SrMgS2 [Pmmn]
functional: HSE06
calculated E_g: 3.36 eV

GdInS2 [R-3m]
functional: PBEsol
formation energy from the elements: -1.41 eV/atom